Within ωB97M-V//ωB97X-D3(BJ), the reactant complex of the gas-phase protolysis BBr3 + CH3SH → BBr2SCH3 + HBr (singlet) (remark: not checked against measurements) is found to have a H − H(separated reactants) at 298 K of -48.1 kJ/mol.
A La–Ga defect pair (La_Zr–Ga_Hf) in hafnium zirconate (space group Pc, no. 7) (polar orthorhombic phase, Hf and Zr in alternate (001) planes, charge -1, spin 1/2, about C1 symmetry, nucleus: O with 1 Hf at 2.12 Å, 1 O at 2.13 Å and 2 Zr at 2.15 to 2.19 Å, with the most spin) was studied in PBEsol on HSE06 geometries (remark: this charge is never the stable one), where its ¹⁷O isotropic hyperfine coupling constant equals -43.7 MHz, its ¹⁷O dipolar hyperfine coupling T (A∥ = a_iso + 2T) equals -70.3 MHz, its C_Q(¹⁷O) equals -5.96 MHz and its Voronoi spin population of the atom equals 0.439 electrons.
Within r2SCAN, CoSi2 (space group Fm-3m) (fluorite-type structure, in shear on (110) along [001], other stresses relaxed) is found to have a normal strain ε_n across the shear plane at γ = 1.4% of 0.0 %, a normal strain ε_n across the shear plane at γ = 3.5% of 0.2 %, a normal strain ε_n across the shear plane at γ = 7% of 0.9 % and a normal strain ε_n across the shear plane at γ = 10.5% of 1.7 %.
Within LAK with a full core hole on r2SCAN geometries, an O atom (neighbours In at 2.07 Å (which has 4 O), Zn at 2.08 Å (4 O), In at 2.16 Å (6 O), In at 2.21 Å (6 O)) in amorphous InGaZnO_x (In/Ga/Zn molar ratio 3/1/1) (pristine, quenched model 7, 1 eV broadening, energies calibrated against the measured ZnO peak) (remark: not checked against measurements; a learned potential made the glass) is found to have an O K-edge absorption intensity at the top of peak 1 of 2 (as a cross section) of 1.05 Mb and a cross section at the 2nd of 2 maxima in the O K-edge NEXAFS of 0.64 Mb.
Within r2SCAN with semicore states, an O atom (bonded to 1 In, 1 Ga and 1 Zn at 1.79 to 2.06 Å) in amorphous InGaZnO_x (In/Ga/Zn molar ratio 3/2/1) (defect-free, melt-quenched sample 6) (remark: such values missed their lab check; a learned potential made the glass; the sign means little, as η is near 1) is found to have a nuclear quadrupole coupling constant C_Q of ¹⁷O of -3.49 MHz.
Vacancy-mediated migration of Sn in RuTi (space group Pm-3m, no. 221) (Ti-site substitutional–vacancy pair, vacancy also on the Ti site) was studied in optB86b-vdW on r2SCAN geometries (remark: the same calculation in r2SCAN missed its lab check; an upper bound), where its E_a for diffusion at constant c_v equals 2.55 eV.
The band of the antisymmetric deformation of CH3 bonded to N (mixed with the umbrella of CH3 bonded to N; the higher in wavenumber of 2 such; 16 modes per cell) at the reacting site after the step Ta(NMe2)5 → Ta(NMe2)4* + NMe2* on clean Ru(0001) (computational cell 1.0 nm² in area) was studied in r2SCAN+rVV10 (remark: such values missed their lab check in r2SCAN+rVV10; the product may have lower forms), where its lowest harmonic normal-mode frequency within the band equals 1437 1/cm and its highest harmonic normal-mode frequency within the band equals 1517 1/cm.
Within harmonic transition-state theory on r2SCAN+rVV10//rev-vdW-DF2, the reaction Pt(MeCp)(CH3)* → Pt(MeCp)* + CH3* on Pt(111) (remark: the same calculation in rev-vdW-DF2 missed its lab check on barriers; an adsorbate's ring lies on the surface, and has nearly left its metal) is found to have a base-10 logarithm of the forward reaction rate constant in s⁻¹ at 200 °C of 7.0, a base-10 logarithm of the forward reaction rate constant in s⁻¹ at 300 °C of 8.0 and a base-10 logarithm of the forward reaction rate constant in s⁻¹ at 400 °C of 8.7.